First-principles data

Within r2SCAN meta-GGA, a neutral O vacancy in La3Al2O7 (I4/mmm) is found to have a total magnetic moment change ΔM upon vacancy formation of 0.00 μ_B.
Within HSE06 hybrid DFT, AlSb3O6 (Cmc21) is found to have a calculated min. direct gap of 4.11 eV.
Within HSEsol, Mg₇BeGa₁₆Te₁₆Se₁₆ (C2, No. 5) is found to have a calculated band gap with SOC of 2.10 eV, a density ρ of 4.93 g/cm3 and a ΔE vs. competing phases of 37 meV/atom.
Within r2SCAN meta-GGA, HoGa₃₁O₄₈ (01-2) (P1, No. 1) is found to have a specific surface energy of 1.30 J/m².
Within HSEsol, Ag8GaAl7Te16 (I-4) is found to have a calculated band gap of 1.91 eV.
Within r2SCAN meta-GGA, TiSn₇O₁₆ (010) (Immm, No. 71) is found to have an ionization energy of 7.66 eV.
BaIr2In9 (P6/mmm) was studied in r²SCAN+rVV10, where its incompressibility equals 73 GPa.
Within r2SCAN meta-GGA, RaTm2O4 (Cmcm) (remark: 4f moments left out) is found to have a net magnetic moment μ of 0.00 μB/atom.
Within HSE06, as a correction to r²SCAN+rVV10, BaMnF₅ (110) (P2₁2₁2₁, No. 19) (remark: about 1.3 eV less on a face of like energy) is found to have an ionisation energy calculated with HSE06 of 7.93 eV and a hybrid-functional (HSE06) electron affinity at the most stable facet of 4.18 eV.
Within r²SCAN+U+rVV10, CrOCl (001) (Pmmn, No. 59) is found to have a specific surface energy of 0.13 J/m².
Within r2SCAN meta-GGA, Mn₉Fe₄Ga₁₁ (100) (Cmmm, No. 65) (remark: perhaps lowered by a distortion) is found to have a specific surface energy of 1.35 J/m².
Sn₃Te₄ (R-3m, No. 166) was studied in r²SCAN+rVV10, where its density ρ equals 6.44 g/cm3, its ΔE vs. competing phases equals -1 meV/atom, its E_coh per atom equals 3.17 eV atom⁻¹ and its density of states at the Fermi level equals 0.56 per eV per atom.
BiNi₂ScO₆ (R3, No. 146) was studied in r2SCAN meta-GGA, where its incompressibility equals 172 GPa.
A neutral vacant Sn site (Va_Sn) in PtSnSb (P2/m, No. 10) (Sn-rich) was studied in r2SCAN meta-GGA, where its E_f equals 1.98 eV.
Within RPBE, BaPdGa₂Ge (103) (I4mm, No. 107) is found to have an E_ad of H using RPBE of -0.22 eV, an E_ads of OH (RPBE) of -0.97 eV and a RPBE ΔΔE_ads (H − OH) of 0.75 eV.
Within the study of adsorption in BEEF-vdW (on RPBE's structures), Sc₂PtSi₃ (111) (Fmmm, No. 69) is found to have a BEEF-vdW error estimate for E_ads(H) of 0.07 eV, a standard deviation σ_BEEF of the binding energy of adsorbed CH₃ of 0.16 eV and a BEEF-vdW ensemble spread of the difference between the H* and CH₃* binding energies of 0.12 eV.
AuZn₅ (P-62m, No. 189) was studied in r2SCAN meta-GGA, where its crystal elongation from the Wulff construction equals 1, its equilibrium crystal shape (ECS) flatness equals 1, its largest {hkl} Wulff area fraction equals 54 %, its weighted surface energy γ̄ (Wulff shape) equals 0.82 J/m², its 5 nm particle formation energy equals -0.020 eV atom⁻¹ and its degree of sphericity of the equilibrium crystal habit equals 0.90.
Within r2SCAN meta-GGA, the (001) surface of stannite Cu2ZnGeS4 (I-42m) (remark: may be polar) is found to have a specific surface energy of 1.30 J/m².
PrPd₂As₂ (I4/mmm, No. 139) was studied in r2SCAN meta-GGA, where its density ρ equals 8.67 g/cm3, its ΔE vs. competing phases equals 28 meV/atom and its density of states at the Fermi level equals 0.28 per eV per atom.
K₂PbO₂ (P-1, No. 2) was studied in r2SCAN meta-GGA, where its ΔH_f equals -1.41 eV atom⁻¹.
Within r²SCAN+rVV10, PtSnTe (P2₁3, No. 198) is found to have an incompressibility of 112 GPa.
D019 GdAl₃ (30-31) was studied in r2SCAN meta-GGA, where its specific surface energy equals 1.30 J/m².
A Ga dopant on a Te site (Ga_Te) in α-TeO₂ was studied in the study of a defect (r²SCAN, along one configuration coordinate), where its defect emission linewidth (FWHM) at T = 300 K equals 0.64 eV and its Huang–Rhys parameter S of the defect center equals 25.5.
Within r2SCAN meta-GGA, a neutral N vacancy in HfTi3N2 (Amm2) is found to have a total magnetic moment change ΔM upon vacancy formation of 0.00 μ_B.